Zn2PdO4 [P4122]; HSE06; ΔH_f -1.03 eV atom⁻¹
pyrochlore Hg2Nb2O7; r2SCAN; ΔH_f -2.00 eV atom⁻¹
KNaLi2Ge12P12 [Pm]; r2SCAN+rVV10; ΔH_f -0.18 eV atom⁻¹
Zr9C3As4N3 [R3m]; r2SCAN; ΔH_f -1.24 eV atom⁻¹
NbVPt4 [Pmmm]; r2SCAN+rVV10; ΔH_f -0.68 eV atom⁻¹
Ag7Zr4O12 [P31m]; r2SCAN; ΔH_f -1.95 eV atom⁻¹
CdAl [P-3m1]; r2SCAN+rVV10; ΔH_f 0.04 eV atom⁻¹
Ta8Se17 [C2/m], non-spin-polarized; r2SCAN+rVV10; ΔH_f -0.85 eV atom⁻¹
PtSiS [Pca21]; r2SCAN+rVV10; ΔH_f -0.84 eV atom⁻¹
MnCo6Al5 [Cmmm]; r2SCAN; ΔH_f -0.46 eV atom⁻¹
La12Ru36Si23N [P-6m2]; r2SCAN; ΔH_f -0.65 eV atom⁻¹
K8Zn4Ge4O15 [P21]; r2SCAN; ΔH_f -1.82 eV atom⁻¹